First-principles data

At the r2SCAN level, the crystalline Ta3HfC4/ZrO2 interface, with 2 O/nm² at the interface (remark: a learned potential made the glass) shows a vacuum work function of the electrode cleaved from the insulator of 5.386 eV and a work of separation with slabs frozen at the interface geometry of 3.908 J/m^2.

According to r2SCAN, the crystalline Hf3TaC4/ZrO2 interface (remark: a learned potential made the glass) has a vacuum work function of the electrode cleaved from the insulator of 3.336 eV and a work of separation with slabs frozen at the interface geometry of 2.164 J/m^2.

According to r2SCAN, crystalline Mo3NbN4 on amorphous HfO2 with 2 O/nm² between them (remark: a learned potential made the glass) has a vacuum work function of the electrode cleaved from the insulator of 4.872 eV and a work of separation with slabs frozen at the interface geometry of 3.509 J/m^2.

At the r2SCAN level, the crystalline Mo3TaC4/ZrO2 interface, with 7 O/nm² at the interface (remark: a learned potential made the glass) shows a vacuum work function of the electrode cleaved from the insulator of 5.736 eV.

At the r2SCAN level, the crystalline Hf3MoC4/HfO2 interface, with 4.5 O/nm² at the interface (remark: a learned potential made the glass) shows a vacuum work function of the electrode cleaved from the insulator of 5.015 eV.

According to r2SCAN, the CdPt/Al2O3 interface (remark: a learned potential made the glass) has a vacuum work function of the electrode cleaved from the insulator of 4.039 eV and a work of separation with slabs frozen at the interface geometry of 1.105 J/m^2.

At the r2SCAN level, Ir3In on amorphous ZrO2 (remark: a learned potential made the glass) shows a vacuum work function of the electrode cleaved from the insulator of 4.426 eV and a work of separation with slabs frozen at the interface geometry of 1.134 J/m^2.

According to r2SCAN, the Ba3In/Al2O3 interface (remark: a learned potential made the glass) has a vacuum work function of the electrode cleaved from the insulator of 2.325 eV.

At the r2SCAN level, the CaPd/Al2O3 interface (remark: a learned potential made the glass) shows a vacuum work function of the electrode cleaved from the insulator of 2.636 eV and a work of separation with slabs frozen at the interface geometry of 1.884 J/m^2.

According to r2SCAN, the Mn3Ni/HfO2 interface (remark: a learned potential made the glass) has a vacuum work function of the electrode cleaved from the insulator of 4.308 eV and a work of separation with slabs frozen at the interface geometry of 2.562 J/m^2.

At the r2SCAN level, the crystalline Nb3TaC4/HfO2 interface (remark: a learned potential made the glass) shows a vacuum work function of the electrode cleaved from the insulator of 3.649 eV and a work of separation with slabs frozen at the interface geometry of 1.681 J/m^2.

At the r2SCAN level, the crystalline Mo3WN4/Al2O3 interface, with 2 O/nm² at the interface (remark: a learned potential made the glass) shows a vacuum work function of the electrode cleaved from the insulator of 4.823 eV and a work of separation with slabs frozen at the interface geometry of 2.768 J/m^2.